Simulation summary

the gas-phase dissociative electron attachment e⁻ + FeH → Fe⁻ + H by PBE0-D3(BJ)//ωB97X-D3(BJ) (remark: not checked against measurements) => thermochemical threshold energy at 0 K 1.78 eV
gas-phase dissociative electron attachment e⁻ + ScH(vinyl)2 → ScH(vinyl)⁻ + C2H3 by B2GP-PLYP-D3(BJ)//ωB97X-D3(BJ) (remark: not checked against measurements) => thermochemical threshold energy at 0 K 3.13 eV